First-principles data

The reaction Si-H* + BuSH → Si-SBu* + H2 (BuSH = butanethiol) on H-terminated 4H-SiC(0001) (one H per surface Si atom) (slab cell with a surface area of 0.98 nm²) was studied in rev-vdW-DF2//r2SCAN+rVV10 (remark: r2SCAN+rVV10 missed its lab check on barriers; on the hexagonally stacked one of this polytype's two terraces), where its surface reaction barrier starting from the adsorbed state equals 2.12 eV and its saddle-point energy relative to the isolated reactants equals 1.74 eV.
The reaction O-H* + GaMe3 → O-GaMe2* + CH4 (first ligand exchange) on Si(100)-(2×1), with one OH and one H on each dimer, and every OH on the same side of the row (1.18 nm² cell) was studied in r2SCAN+rVV10 (remark: this method missed its lab check on barriers), where its barrier height referenced to the adsorbed state equals 0.87 eV, its energy of the transition state above the separated reactants equals -0.03 eV and its barrier for the back reaction of the adsorbed products equals 1.53 eV.
The reaction N-Hf(NH2)2(NMe2)* + NH3 → N-Hf(NH2)3* + HNMe2 (co-reactant's ligand exchange; following N-H* + Hf(NMe2)4 → N-Hf(NMe2)3* + HNMe2 and then N-Hf(NMe2)3* + NH3 → N-Hf(NH2)(NMe2)2* + HNMe2 and then N-Hf(NH2)(NMe2)2* + NH3 → N-Hf(NH2)2(NMe2)* + HNMe2; the grafted Hf is bonded to one N, one NH and one NH2 of the surface) on β-Si3N4(0001) with 6.0 NH2 and 6.0 NH per nm² (1.50 nm² cell) was studied in r2SCAN+rVV10 (remark: this method missed its lab check on barriers), where its barrier height referenced to the adsorbed state equals 0.88 eV, its energy of the transition state above the separated reactants equals 0.15 eV, its barrier for the back reaction of the adsorbed products equals 0.64 eV and its overall energy barrier including desorption (largest rise from any state to a later one) equals 1.05 eV.
The reaction Cl* + H* → HCl(g) (recombinative desorption) at the two atoms of one dimer (Si-Cl and Ge-H) on otherwise Cl-covered Si(001)-2×1 (2.36 nm² cell) was studied in r2SCAN+rVV10 (remark: this method missed its lab check on barriers), where its barrier height equals 2.17 eV, its barrier for the back reaction of the adsorbed products equals 0.15 eV and its overall energy barrier including desorption (largest rise from any state to a later one) equals 2.65 eV.
The reaction Ru(acac)2(CO)2 → Ru(acac)2(CO)* + CO (Ru(acac)2(CO)2 = bis(acetylacetonato)dicarbonylruthenium) at a full inhibitor layer of (dimethylamino)trimethylsilane (bound by SiMe3(NMe2) + H* → SiC3H9* + C2H7N; 2.8 per nm²), less one molecule per cell, on amorphous SiO2 with 4.1×10¹⁴ OH/cm² (slab cell with a surface area of 1.45 nm²) was studied in rev-vdW-DF2//r2SCAN+rVV10 (remark: not checked against measurements; an unconfirmed saddle; crowded by its periodic images; one patch of a glass that a learned potential made; the slab has a lower form), where its surface reaction barrier starting from the adsorbed state equals 2.16 eV.
Within rev-vdW-DF2//r2SCAN+rVV10, the reaction TiBr4 → TiBr3* + Br* on bare Cu(111) (0.88 nm² cell) (remark: r2SCAN+rVV10 missed its lab check on barriers; a lower path may exist; a structure isn't fully relaxed) is found to have a surface reaction barrier starting from the adsorbed state of 0.13 eV and a saddle-point energy relative to the isolated reactants of -1.18 eV.
Within RPBE//r2SCAN+rVV10, the reaction SiHCl3(g) → SiHCl2* + Cl* (dissociative adsorption) at the two atoms of one dimer (bare Ge and bare Ge) on otherwise H-covered Ge(001)-2×1 (2.56 nm² cell) (remark: r2SCAN+rVV10 missed its lab check on barriers) is found to have a barrier height referenced to the adsorbed state of 0.52 eV, an energy of the transition state above the separated reactants of 0.66 eV, a ΔE‡_rev of 1.28 eV and an Ea,overall (largest energy increase from any state to a later one) of 0.66 eV.
Within ωB97M-V//r2SCAN+rVV10, the reaction C6H11* + H2 → C6H12 + H* at a full inhibitor layer of 3-hexyne (bound by hexyne + H* → C6H11*; 3.0 per nm²) on hydroxylated monoclinic ZrO2 (-111) surface with a bridging OH density of 4.5 nm⁻² (slab cell with a surface area of 1.33 nm²) (remark: r2SCAN+rVV10 missed its lab check on layers' densities and losses; the adsorbed and transition states count from slightly different forms of the surface; the reference surface relaxed to a lower form) is found to have a surface reaction barrier starting from the adsorbed state of 2.90 eV.
Within r2SCAN+rVV10, the reaction C3H9Si* + H2O → C3H10OSi + H* at a full inhibitor layer of chlorotrimethylsilane (bound by SiMe3Cl + H* → SiC3H9* + HCl; 2.5 per nm²) on amorphous HfO2 with 6.7×10¹⁴ OH/cm² (slab cell with a surface area of 1.19 nm²) (remark: this method missed its lab check on layers' densities and losses; one patch of a glass that a learned potential made) is found to have a surface reaction barrier starting from the adsorbed state of 2.12 eV, a saddle-point energy relative to the isolated reactants of 1.11 eV, a reaction energy from the separated reactants to the adsorbed products of -0.37 eV, a ΔEr for non-interacting reactants going to non-interacting products of 0.43 eV and a ΔE_des (gaseous product) of 0.80 eV.
The reaction OH* → O* + H* (decomposition of an adsorbed fragment; the group's H moves to a surface N atom that is three or more bonds from its site, and its O atom bonds to a surface Ga atom that is two bonds from its site) at two bonded surface atoms (Ga-OH and N-H) on otherwise clean GaN(11-20) (lateral cell size 1.14 nm²) was studied in rev-vdW-DF2//r2SCAN+rVV10 (remark: r2SCAN+rVV10 missed its lab check on barriers), where its activation barrier (from the start of the path) equals 1.29 eV and its barrier ΔE‡ to the back reaction equals 0.10 eV.
The reaction O-H* + Ru(EtCp)(dmpd) → O-Ru(dmpd)* + EtCpH (Ru(EtCp)(dmpd) = (2,4-dimethylpentadienyl)(ethylcyclopentadienyl)ruthenium) on amorphous TiO2 with 4.1×10¹⁴ OH/cm² (slab cell with a surface area of 1.46 nm²) was studied in optB88-vdW//r2SCAN+rVV10 (remark: r2SCAN+rVV10 missed its lab check on barriers; one patch of a glass that a learned potential made), where its surface reaction barrier starting from the adsorbed state equals 1.49 eV and its saddle-point energy relative to the isolated reactants equals -0.18 eV.
Within ωB97M-V//r2SCAN+rVV10, the reaction SiH3(nBu) → SiH2(nBu)* + H* (SiH3(nBu) = butylsilane) on amorphous Al2O3 with 7.2×10¹⁴ OH/cm² (slab cell with a surface area of 1.11 nm²) (remark: r2SCAN+rVV10 missed its lab check on barriers; includes a surface proton's move; one patch of a glass that a learned potential made; the slab has a lower form) is found to have a surface reaction barrier starting from the adsorbed state of 0.96 eV.
Within optB88-vdW//r2SCAN+rVV10, the reaction O-H* + MoOF4 → O-MoOF3* + HF on Cu2O(100) with bridging OH at an areal density of 5.6/nm², standing in for copper's native oxide (slab cell with a surface area of 1.43 nm²) (remark: r2SCAN+rVV10 missed its lab check on barriers; a lower path may exist; an electron probably moves on adsorption) is found to have a surface reaction barrier starting from the adsorbed state of 0.77 eV.
Within PBE0-D3(BJ) on r2SCAN+rVV10 geometries, the reaction Si-H + HCl → Si-Cl + H2 of one molecule with one Si-H bond in Si36N22C28H54 model of a-SiCN:H at 39 at% H (at the bond with the most stable TS found) (remark: barely checked against measurements; the glass is a bond-switching model; probably about 0.2 eV too low, to judge by coupled cluster on molecules) is found to have an E_act with respect to the molecule's most favorable state next to the bond of 0.31 eV.
Within r2SCAN on r2SCAN+rVV10 geometries, the reaction Si-Si + H2O → Si-OH + H-Si of one molecule with one Si-Si bond in silicon-rich hydrogenated amorphous silicon nitride (SiN:H) with 13% H (modelled as Si52N56H16) (at the bond with the lowest transition state found) (remark: barely checked against measurements; the glass is a bond-switching model; probably about 0.2 eV too low, to judge by coupled cluster on molecules) is found to have an E_act with respect to the molecule's most favorable state next to the bond of 0.85 eV.
The reaction C4H9S* → C4H9* + S* at a full inhibitor layer of butanethiol (bound by BuSH → C4H9S* + ½ H2; 6.1 per nm²) on bare Co(0001) (1.47 nm² cell) was studied in RPBE//r2SCAN+rVV10 (remark: r2SCAN+rVV10 missed its lab check on layers' densities and losses; other bonds change too), where its activation energy Ea equals 1.10 eV.
Within r2SCAN+rVV10, the reaction HfCl4 → HfCl3* + Cl* on clean Mo(110) surface (slab cell with a surface area of 1.12 nm²) (remark: this method missed its lab check on barriers; an unconfirmed saddle) is found to have a surface reaction barrier starting from the adsorbed state of 0.05 eV and a saddle-point energy relative to the isolated reactants of -3.18 eV.
The etch step *RuO2 + *O → RuO3(g) (the Ru is an adatom, and takes O from the terrace) on Ru(0001) with 8.9 O per nm² on its terrace (1.01 nm² cell) was studied in rev-vdW-DF2//r2SCAN+rVV10 (remark: not checked against measurements), where its activation energy barrier equals 0.49 eV, its ETS − E_products(ads) equals 0.08 eV and its overall barrier including desorption (largest rise from any state to a later one) equals 3.70 eV.
Within RPBE//r2SCAN+rVV10, the ligand transfer F* + SOCl2 → Cl* + SOFCl, which hands Cl to a top In atom (originally bonded to 3 O and 3 F) on fluorinated bixbyite In2O3(111), with 3.4 F per nm² (1.78 nm² cell) (remark: r2SCAN+rVV10 missed its lab check on barriers; a higher saddle may lie on the way; the barrier may be largely the molecule's release from another site) is found to have an E(TS) − E(adsorbed state) of 1.15 eV, a ΔETS (relative to the separated reactants) of 1.39 eV and an ETS − E_products(ads) of -0.02 eV.
Within RPBE//r2SCAN+rVV10, the reaction O-H* + O-Ti(OiPr)3* → (O)2Ti(OiPr)2* + iPrOH (later ligand exchange; following O-H* + Ti(OiPr)4 → O-Ti(OiPr)3* + iPrOH; the grafted Ti is bonded to one O and one OH of the surface) on a-InGaZnO4 surface, OH coverage 6.9 nm⁻² (lateral cell area of 1.16 nm²) (remark: r2SCAN+rVV10 missed its lab check on barriers; a higher saddle may lie on the way; one patch of a glass that a learned potential made) is found to have a barrier height of 0.67 eV, a barrier for the back reaction of the adsorbed products of 0.69 eV and an overall energy barrier including desorption (largest rise from any state to a later one) of 0.67 eV.